compound; system; method; d_min(Cl-Mo) [Å]; chlorine solute charge by Bader partitioning [e]; additional expansion perpendicular to the boundary plane vs. the clean boundary [Å]
Cl solute at the Σ5(001) twist GB in bcc Mo; interstitial solute, 2.01×10¹⁴ atoms/cm²; r2SCAN meta-GGA; 2.35; -0.99; 0.23